r²SCAN predicts that a Zn atom (bonded to 5 O; 2.33 Å from the defect) at interstitial H (charge +1; as a hydroxyl; nearest metals Zn at 2.2 Å, Zn at 2.3 Å, Zn at 2.5 Å, Zn at 2.8 Å and Zn at 2.9 Å) in amorphous In-Zn oxide (In:Zn = 1:5) (remark: not checked against measurements; a learned potential made the glass; without the cell's charged background, about 0.2 eV higher per unit of positive charge; with the core hole its sign may differ) has an initial-state Zn 1s core-level shift (CLS) from the mean Zn binding energy in the defect-free film of 0.03 eV and an initial-state Zn 1s core-level binding energy shift relative to the same atom in the defect-free structure of 0.01 eV.
r²SCAN predicts that a Zn atom (bonded to 4 O and 1 H; to 5 O without the defect; 1.85 Å from the defect) at an O vacancy with one H 3.9 Å away (charge -1; as H on metal; the missing O was bonded to 1 Ga and 3 Zn; the metals nearest to the vacant site are Ga at 1.6 Å, Zn at 1.6 Å, Ga at 2.0 Å, Ga at 3.2 Å and Ga at 3.3 Å) in amorphous indium gallium zinc oxide with an atomic ratio of In:Ga:Zn = 1:3:2 (remark: not checked against measurements; a learned potential made the glass; it may ionize in a larger cell; metals trap two of the electrons, and in HSE06 such forms are almost never as stable as charge +1; without the cell's charged background, about 0.2 eV higher per unit of positive charge; with the core hole its sign may differ) has an initial-state Zn 1s core-level shift (CLS) from the mean Zn binding energy in the defect-free film of -0.02 eV and an initial-state Zn 1s core-level binding energy shift relative to the same atom in the defect-free structure of 0.15 eV.
r²SCAN predicts that a Zn atom (with a share of the trapped electrons; neighbours O at 1.95, 1.98 and 2.03 Å; nearest metal Zn at 2.45 Å; 2.58 Å from the defect) at interstitial H (charge -1; as a hydroxyl; nearest metals Zn at 2.3 Å, Ga at 2.4 Å, Ga at 2.5 Å, Zn at 2.6 Å and Ga at 3.3 Å) in Ga-Zn-O in the amorphous phase (Ga:Zn at. ratio 2:1) (remark: not checked against measurements; a learned potential made the glass; it may ionize in a larger cell; metals trap two of the electrons; without the cell's charged background, about 0.2 eV higher per unit of positive charge; with the core hole its sign may differ) has an initial-state Zn 1s core-level shift (CLS) from the mean Zn binding energy in the defect-free film of 0.03 eV and an initial-state Zn 1s core-level binding energy shift relative to the same atom in the defect-free structure of -0.29 eV.
r²SCAN predicts that a Zn atom (bonded to 4 O; 3.90 Å from the defect) at an O vacancy holding one H (charge +1; as H on metal; the missing O was bonded to 1 Ga and 3 Zn; nearest metals Zn at 1.7 Å, Zn at 2.3 Å, Zn at 2.5 Å, Zn at 2.6 Å and Ga at 3.3 Å) in Ga-Zn-O in the amorphous phase (Ga:Zn at. ratio 1:2) (remark: not checked against measurements; a learned potential made the glass; includes a lasting rearrangement of the glass; without the cell's charged background, about 0.2 eV higher per unit of positive charge; with the core hole its sign may differ) has an initial-state Zn 1s core-level shift (CLS) from the mean Zn binding energy in the defect-free film of 0.20 eV and an initial-state Zn 1s core-level binding energy shift relative to the same atom in the defect-free structure of 0.18 eV.